compound & symmetry & case & experiment & method & remark & result \\
\hline
InFeF6 & P-1 & - & - & DFT-HSE06 & - & formation energy -2.67 eV/atom \\
rhombohedral RbCeS2 & #166 & +2.4% strain along [1-100], no Poisson relaxation & - & PBEsol+SOC & - & magnetic moment 0.24 μB/atom \\
CrGa2S4 & P-3m1 & -1.5% biaxial strain in the (0001) plane & - & rVV10 & - & density of states within about 0.2 eV of the Fermi level 0.492 states/eV per atom; spin polarisation near the Fermi level -12.04 %; largest spin moment on one atom 2.280 μB; energy relative to the unstrained cell 2.844 meV/atom; mean in-plane stress, positive in tension -0.278 GPa \\
orthorhombic VAu4 & #69 & - & - & BEEF-vdW & - & density of states within about 0.4 eV of the Fermi level 0.735 states/eV per atom \\
tetragonal ZnCN2 & #119 & - & - & DFT (LDA) & - & static dielectric constant 6.7 \\
Sc2HfIr2 & P-3m1 & +0.75% uniaxial strain along [11-20] & - & PET-MAD-S 1.6 (machine-learned potential) & - & volume 19.9 Å³/atom \\
rhombohedral Al5N2PAs2 & #160 & under an applied pressure of 4 GPa & - & DFT-PBEsol & - & volume 16.2 Å³/atom \\
tetragonal ordered GaP0.2As0.8 & #119 & (001) biaxial strain, ε = -1.6% & unstrained GaP0.2As0.8 (alloy, F-43m): band gap = 1.65 eV (300 K, direct, electroreflectance) & DD-RSH-CAM & - & theoretical smallest direct gap 1.706 eV \\
Li4HfS4 & I-42m & - & - & DFT-HSE06 & - & theoretical band gap 4.18 eV \\
cubic LiRh2Mg & #225 & - & - & PET-OMat-S (machine-learned potential) & - & volume 14.1 Å³/atom \\
Al5As2P3 & R3m & -1.5% biaxial strain in the (0001) plane & - & DFT-r2SCAN & - & strain normal to the (0001) plane 0.767 % \\
tetragonal MgAg2Sn & #123 & - & - & HISS & doubtful & mean Fermi velocity 12.15 10⁵ m/s \\
triclinic ordered Sr0.5Ca0.5Sb2 & #2 & - & - & AM05 & doubtful: it includes the strain energy of another functional's geometry & energy of mixing from SrSb2 and CaSb2 in the P21/m structure 10.30 meV/atom \\
Sc2SeTe & R-3m & - & - & DFT-PBEsol & - & density of states within about 0.2 eV of the Fermi level 0.558 states/eV per atom; mean Fermi velocity 3.343 10⁵ m/s; shear modulus (Hill average) 37.42 GPa; Young's modulus (Hill average) 96.96 GPa; elastic constant C11 124.2 GPa; elastic constant C12 51.26 GPa \\
Cd4MgSe4Te & Imm2 & - & - & DFT (LDA) & doubtful: it includes the strain energy of another functional's geometry & formation energy -0.60 eV/atom \\
rhombohedral BaZnAsI & #166 & - & - & PET-OMat-S+D3(BJ) (machine-learned potential) & without LO-TO splitting & highest zone-center phonon 207 cm-1 \\
tetragonal ZrGaAl2 & #139 & - & - & DFT-PBEsol & - & bulk modulus 110 GPa \\
hexagonal WAl & #187 & - & - & SG4 & - & density of states within about 0.2 eV of the Fermi level 0.605 states/eV per atom; mean Fermi velocity 6.357 10⁵ m/s \\
orthorhombic InGa2Sb3 & #36 & - & - & DFT-r2SCAN & - & formation energy -0.21 eV/atom \\
trigonal SrBeAsH & #156 & - & - & DFT-PBEsol & - & volume 15.8 Å³/atom \\
Ta2NbCN2 & Ama2 & on the lattice of Ta2VCN2 & - & DFT-r2SCAN & - & resistivity at 300 K 22.6 μΩ cm \\
tetragonal LaPt2Ge2 & #139 & - & - & DFT (LDA) & - & volume 18.8 Å³/atom \\
cubic MgZrFe4 & #216 & - & - & DFT-r2SCAN & - & formation energy -0.04 eV/atom \\
cubic IrPdCuGa & #216 & under an applied pressure of 5 GPa & - & DFT-HSE06 & - & theoretical band gap 0.00 eV \\